When HfCl4 adsorbed on a full inhibitor layer of trimethoxy(propyl)silane (bound by Si(nPr)(OMe)3 + H* → SiC5H13O2* + CH4O; 2.8 per nm²), less one molecule per cell, on a-SiO2 (4.1 OH/nm²) (1.45 nm² supercell) is calculated with r²SCAN+rVV10 (remark: not checked against measurements; one patch of a glass that a learned potential made; the slab has a lower form), the molecular adsorption energy (negative if bound) is -1.26 eV.